First-principles data

According to PET-MAD-S 1.6 (machine-learned potential), a neutral W vacancy (Vac(W)) (14-fold site) in W₃V₄ in I4/mmm (V-rich environment, 35 atoms per supercell) has an energy of formation of 3.49 eV.